Computed values

AgMgInTe3 (C2221)
functional: r²SCAN+rVV10
net moment: 0.00 μB/atom

Si64O (R-3m)
functional: r²SCAN
net moment: 0.00 μB/atom

Na2GaBO4 (I-4)
functional: r²SCAN
net moment: 0.00 μB/atom

Mg31ZnO32 (Pm-3m)
functional: r²SCAN0
net moment: 0.00 μB/atom

Sc3HfSi8 (Pmm2)
functional: r²SCAN
net moment: 0.00 μB/atom

Li2Ba5W3O15 (P63mc)
functional: r²SCAN+rVV10
net moment: 0.00 μB/atom

Hf24ZrSi7O64 (P-42m)
functional: r²SCAN
net moment: 0.00 μB/atom

YPt8 (I4/mmm)
functional: r²SCAN
net moment: 0.00 μB/atom

L12 Ni3Al
functional: r²SCAN+rVV10
net moment: 0.22 μB/atom
measured: saturation moment per atom 0.0575 μB (L12)

CdZnGe2P4 (I-4)
functional: HSE06
net moment: 0.00 μB/atom

MnCdBi (P4/nmm)
functional: r²SCAN
net moment: 0.00 μB/atom

GaAl3N4 (Cm)
functional: HSE06
net moment: 0.00 μB/atom

ZrAu3 (Pmmn)
functional: r²SCAN+rVV10
net moment: 0.00 μB/atom

TiNi2Cu (Pmmn)
functional: r²SCAN
net moment: 0.00 μB/atom

AgTaWO6 (R3)
functional: r²SCAN
net moment: 0.00 μB/atom

Ni8AlB15O32 (P1)
functional: r²SCAN+U
net moment: 0.00 μB/atom

Pb3Te4 (R-3m)
functional: r²SCAN+rVV10
net moment: 0.00 μB/atom

Rb2MgSnTe4 (I-42m)
functional: r²SCAN+rVV10
net moment: 0.00 μB/atom

V2BN (Cmcm)
functional: r²SCAN
net moment: 0.00 μB/atom

MoBe8Si7As12P4 (P1)
functional: r²SCAN
remark: the magnetic order is undecided
net moment: 0.06 μB/atom

FeTe2 (Pa-3)
functional: r²SCAN
net moment: 0.00 μB/atom

GdBiSe3 (Pnma)
functional: r²SCAN
remark: the magnetic order is undecided
net moment: 0.00 μB/atom

GdMg2Ir (Cmcm)
functional: r²SCAN
remark: the magnetic order is undecided
net moment: 0.00 μB/atom

Co14Au (P42/mnm)
functional: r²SCAN
net moment: 1.76 μB/atom